Computed values

PBE+D3(BJ) run on CdCl2-type cadmium bromide in R3̄m, No. 166, under 2 GPa pressure finished: change in volume = -7.493 %
DFT (PBEsol) run on γ-titanium aluminide in P4/mmm, No. 123, under 15 GPa pressure finished: change in volume = -9.709 %